Computed values

According to harmonic transition-state theory on RPBE//rev-vdW-DF2, the reaction Rh(acac)3* → Rh(CH3C(O)CC(CH3)O)(acac)2* + H* on Al/Rh-terminated RhAl(110) (acac: acetylacetonate) (remark: the barrier may be far too high, as the path may not begin at the reactant's lowest pose) has a log10 of the reactive uptake coefficient per gas-surface collision at T = 300 °C of -36.2.
According to ωB97M-V/SMD//B3LYP-D4, the fourth transition state in the aqueous cleavage of the Si-N bond of SiF3-NHSi(CH3)3 (a cluster model of SiCN) by H3PO4 (3 further explicit waters, etchant at 1 mol/L, associative path; at this point: H transfer) has a Wiberg bond order (WBO) of the silicon–nitrogen bond to the leaving group of 0.47, a q_IAO(central Si) of 1.92 e and an IAO-derived partial atomic charge on the N being displaced of -0.91 e.
At the r²SCAN+rVV10 level, cubic (B1) ZnO with 4.17% Li on the cation sublattice and 2.08% compensating vacancies on the O sublattice (cell and ions relaxed to zero stress, single Zn46Li2O47 SQS cell) shows an effective CN of Zn of 5.9, an average bond distance of Zn to its bonded neighbors of 2.118 Å, an effective CN of Li of 5.3, an average bond distance of Li to its bonded neighbors of 2.125 Å, an effective CN of O of 5.9 and an average bond distance of O to its bonded neighbors of 2.119 Å.
At the r²SCAN+rVV10 level, the reaction Si-O + HBr → Si-Br + H-O of one molecule with one Si-O bond in amorphous SiO_x network with stoichiometry x = 1.75 (represented by Si40O70) (at one 1.63 Å bond picked for a low transition state, with the attacked Si bonded to 3 O and 1 Si, and the leaving O to 2 Si at an angle of 129° to the bond, with the molecule beside it, before it reacts) (remark: the glass is a bond-switching model) shows a Si···O separation of the attacked centre and the leaving atom of 1.64 Å, a Si–Br distance (attacked atom to the molecule's Br) of 3.83 Å, a Br(molecule)–H(transferred) distance of 1.43 Å and an O···H distance (leaving atom to transferred atom) of 3.09 Å.
At the PBEsol on r²SCAN geometries level, an extra In atom in amorphous Y2O3 (charge +1, Fermi level at mid-gap, mean over cells' lowest sites) (remark: not checked against measurements; a learned potential made the glass; the glass settled further in some cells) shows a dissolution energy relative to bulk In of 0.14 eV and a solution energy relative to an isolated In atom of -2.59 eV.
According to HSE06 hybrid DFT, OH on As's site in free-standing monolayer arsenene (buckled honeycomb) (remark: such values missed their lab check) has a (0/+) thermodynamic transition level above the valence band edge of -0.19 eV, a (0/+) thermodynamic transition level below the conduction band edge of 2.46 eV, a defect level ε(+1/0) with respect to the vacuum level of -6.04 eV, a (−/0) thermodynamic transition level above the valence band edge of 1.87 eV, a (−/0) thermodynamic transition level below the conduction band edge of 0.41 eV and a defect level ε(0/-1) with respect to the vacuum level of -3.99 eV.
According to HSE06 hybrid DFT, Ca on Ga's site next to Cl on O's site in β-Ga2O3 in C2/m (in its lowest form at each charge) (remark: not checked against measurements) has a lowest eigenvalue of the elastic dipole tensor in charge state 0 (positive for lattice expansion) of 22.0 eV, a P2 (q = 0), elastic dipole tensor eigenvalue with P1 ≤ P2 ≤ P3 (positive for expansion) of 24.6 eV and a largest eigenvalue of the defect force-dipole tensor at charge 0 (positive when the defect expands the lattice) of 28.1 eV.
At the PBEsol on HSE06 geometries level, the complex formed by Ge incorporated on the Y sublattice and a vacancy on the O sublattice (Ge_Y–V_O) in bixbyite yttrium oxide (charge -2, spin 1/2, on the Y site with 6 O at a mean 2.28 Å, about C1 symmetry, nucleus: O with 3 Y at 2.11 to 2.19 Å, 3.3 Å from the atom with the most spin) shows a ¹⁷O Fermi contact term of -9.13 MHz, an axial component of the ¹⁷O hyperfine tensor, (A∥ − A_iso)/2 of -2.79 MHz, a nuclear quadrupole coupling constant of ¹⁷O of 1.17 MHz and a N↑ − N↓ in the atom's Voronoi cell of 0.027 electrons.
At the r2SCAN meta-GGA level, cubic SrTiO3 (Pm-3m) with a 3.7% La fraction on the Sr sublattice (6.2×10²⁰ cm⁻³) (periodically doped with neutral impurities, r2SCAN cell parameters from before doping) (remark: not checked against measurements; forms that distort the whole host were lower) shows an average linear lattice expansion if the cell were free to relax of 0.028 %, a linear lattice strain per unit dopant concentration of 0.44 Å³ and a calculated strain-induced band-gap shift (dopant lattice strain only) of -0.002 eV.
At the r²SCAN+rVV10 level, a surface Si atom (bonded to N and 2 Si, and to F of the adsorbate; 1.6 Å below the adsorbate-free surface's top heavy atom) beside reacted XeF2 (split into Xe (with no bond to the surface) and 2 × F (on Si)) on dimerized Si(100) (2×1) fully covered by NH2/H pairs, one per dimer, with the NH2 groups in line along one side of the row (adsorbate coverage of 0.85 per nm²) (remark: other products may be lower) shows a r(Si-N) of 1.70 Å, a Si-Si bond distance of 2.34 Å and a Si(surface)-F(adsorbate) bond distance of 1.63 Å.
According to HISS, Cl on O's site in amorphous Ga-Zn oxide (Ga:Zn = 2:1) (mean over sites) (remark: a learned potential made the glass; not checked against measurements; a lower hop is often missed; one hop doesn't show how mobile it is) has a lowest energy barrier for one Cl jump between sites at charge state +1 of 1.97 eV.
At the r2SCAN meta-GGA level, a Ga atom (neighbours O at 1.76, 1.76 and 1.79 Å; nearest metal Zn at 2.90 Å; 2.37 Å from the defect) at an O vacancy (charge +2; the missing O was bonded to 2 In and 2 Ga; nearest metals Ga at 2.4 Å, In at 2.5 Å, Ga at 2.6 Å, In at 2.9 Å and In at 3.6 Å) in amorphous In-Ga-Zn-O (In:Ga:Zn = 2:3:1) (remark: not checked against measurements; a learned potential made the glass; without the cell's charged background, about 0.2 eV higher per unit of positive charge; with the core hole its sign may differ) shows a Ga 1s binding energy shift without final-state effects, relative to the Ga average in the defect-free film of 0.76 eV and a Ga 1s binding energy shift without final-state effects, relative to the same atom in the absence of the defect of 1.19 eV.
According to r2SCAN meta-GGA, the complex formed by Ta incorporated on the Hf sublattice and an O self-interstitial (Ta_Hf–O_i) in ordered Hf0.5Zr0.5O2 in Pc, No. 7 (polar orthorhombic phase, alternating Hf/Zr (001) layers, charge state -1) (remark: such values missed their lab check) has a mean initial-state O 1s binding energy shift of 2 atoms at 3.0 Å from the defect centre, relative to the pristine crystal of -0.02 eV, a defect-induced change in the 1s binding energy of one oxygen atom 3.3 Å from the center of the defect (initial-state model, relative to the perfect crystal) of -0.47 eV, an initial-state O 1s BE shift vs. pristine bulk (one atom at 3.4 Å from the defect center, lower-valued of 2 distinct environments there) of -0.08 eV, an O 1s BE(defective) − BE(pristine), initial state only, 2-atom mean for the higher-valued of 2 kinds of site at 3.4 Å from the defect centre of 0.04 eV, a defect-induced change in the 1s binding energy of one oxygen atom 4.7 Å from the center of the defect (initial-state model, relative to the perfect crystal) of -0.37 eV and a defect-induced change in the 1s binding energy of one oxygen atom 4.9 Å from the center of the defect (initial-state model, relative to the perfect crystal) of -0.24 eV.
According to PBEsol on HSE06 geometries, the complex formed by La incorporated on the Hf sublattice and W incorporated on the Hf sublattice (La_Hf–W_Hf) in monoclinic hafnium oxide in P21/c, No. 14 (charge 0, spin 1/2, about C1 symmetry, nucleus: La with 7 O at 2.25 to 2.44 Å, part of the defect, 3.36 Å from the atom with the most spin) has a N↑ − N↓ in the atom's Voronoi cell of 0.002 electrons.
At the r²SCAN+rVV10 on rescaled rev-vdW-DF2 geometries level, nitrogen ingress at the Si/Ti-terminated (0001) face of Ti5Si3 (initial state: most stable subsurface site down to 2.15 Å, final state: most stable site 2.15–4.3 Å deep, moving atom: the most weakly adsorbed of 2 N per cell (4.2 nm⁻²), others remain adsorbed) (remark: not checked against measurements; the slab may have a lower magnetic state) shows an overall energy barrier without zero-point correction of 2.82 eV.
According to HISS, Ag incorporated on the Al sublattice (Ag_Al) in sapphire (alumina) (overall spin moment 1 μB when the defect charge is +1, 2 μB when it is 0) (remark: such values missed their lab check) has an emission FWHM at 0 K for electron capture in charge state +1 of 0.76 eV.
According to r²SCAN+rVV10, the reaction O-H* + O-Zr(C5H5)(NMe2)2* → (O)2Zr(C5H5)(NMe2)* + HNMe2 (later ligand exchange; following O-H* + ZrCp(NMe2)3 → O-Zr(C5H5)(NMe2)2* + HNMe2; the grafted Zr is bonded to one O and one OH of the surface) on hydroxylated h-La2O3(0001) with 10.0 OH/nm² (periodic surface cell, 1.20 nm²) (remark: this method missed its lab check on barriers; may be largely strain; other bonds change too; the path ends above the lowest product, and the step's own rise may be far lower) has an overall activation energy, largest rise from any state to a later one, with desorption included of 0.71 eV.
According to r2SCAN meta-GGA, substitutional P on the Si site near the interface in the HfO2/SiO2/Si0.75Ge0.25(001) stack, Si0.75Ge0.25 strained to Si (2.1 Å into Si0.75Ge0.25 from interface 1 (top (001) face of Si0.75Ge0.25, in contact with SiO2)) (remark: one site in one model; includes a wider rearrangement of the stack; the same calculation in HSE06 missed its lab check) has a +1/0 trap level above the Si0.75Ge0.25 valence band edge of 0.30 eV.
At the LAK on r²SCAN geometries level, a Zn atom (bonded to 4 O; 2.78 Å from the defect) at an O vacancy holding two H (charge +2; as one H on metal and a hydroxyl; the missing O was bonded to 2 In and 1 Zn; nearest metals In at 1.8 Å, Zn at 2.5 Å, Zn at 2.7 Å, In at 2.8 Å and Zn at 3.2 Å) in amorphous In-Ga-Zn oxide (In:Ga:Zn = 2:1:2) (remark: such values missed their lab check; a learned potential made the glass; the structure isn't a minimum in HSE06; includes a lasting rearrangement of the glass; the sign means little, as η is near 1) shows a ⁶⁷Zn quadrupole coupling constant (C_Q) of 12.6 MHz.
At the r²SCAN+rVV10 level, a rearranged form of bare C54-TiSi2(001), after adsorbing 15.3 O per nm² (1.57 nm^2 surface supercell) (remark: a rebuilt layer, which a real surface needn't reach) shows a pre-modification mean Bader charge, lifted surface Si bonded to 4 added O of -0.63 e, an average Bader charge after modification on lifted surface Si bonded to 4 added O of 3.33 e, a Si–Ti bond length before modification, averaged over the intact back bonds of raised surface Si bonded to 4 added O of 2.698 Å and a mean interatomic distance r(Si–Ti) in the modified structure for intact back bonds of outward-displaced surface Si coordinated by 4 added O of 2.761 Å.
At the r2SCAN meta-GGA level, Fe migration by the vacancy mechanism in TaN in P-6m2 (on N's site, paired with a vacancy of N) (remark: not checked against measurements; a lower path may be missing; activation energies built on it missed their lab check) shows a migration barrier within the (001) plane of 4.37 eV, an upper bound on the migration barrier for three-dimensional diffusion of 6.29 eV and an energy of the highest solute–vacancy exchange transition state above the lowest-energy solute–vacancy pair of 2.66 eV.
According to r²SCAN+rVV10, initially bare rutile GeO2(110), after replacing 2.8 O per nm² by 2 Br each (1.07 nm² cell) (remark: from a provisional projection; sensitive to the slab's thickness) has a ⟨ICOHP⟩ of Br–Ge bonds, added Br bound to 2 Ge of -4.02 eV and an ICOBI_avg (Br–Ge) for added Br with 2 Br–Ge bonds of 0.54.
At the RPBE//r²SCAN+rVV10 level, the reaction OH(surface) + HCl(g) → Cl(surface) + H2O(g) on α-quartz SiO2(10-10) with 7.6 vicinal silanols per nm², after replacing 0.8 OH per nm² by Cl (1.31 nm² cell) (remark: not checked against measurements) shows an average reaction energy from zero to this coverage of 0.55 eV.
At the r2SCAN meta-GGA level, an O atom (bonded to 4 In; 2.71 Å from the defect) at an O vacancy holding two H (charge 0; as two H on metals; the missing O was bonded to 2 In and 1 Ga; nearest metals In at 1.8 Å, In at 2.1 Å, Ga at 2.9 Å, In at 3.2 Å and In at 3.5 Å) in amorphous In-Ga-Zn-O (In:Ga:Zn = 10:1:1) (remark: such values missed their lab check; a learned potential made the glass) shows a NQCC C_Q for ¹⁷O of -2.22 MHz and a η (EFG) of 0.55.